GaAs, O_As–Se_As complex, charge +1, spin 1/2, about Cs symmetry, nucleus: As with 4 Ga at 2.44 to 2.46 Å, 2.46 Å from the atom with the most spin, mean of 2 alike by DFT-HSE06 (remark: this charge is never the stable one; the isotropic part lacks core polarization; in a test radical the isotropic part was over 25% off the all-electron value) -> Fermi contact hyperfine constant of ⁷⁵As 113 MHz, ⁷⁵As anisotropic hyperfine constant b (A∥ = a + 2b) 27.9 MHz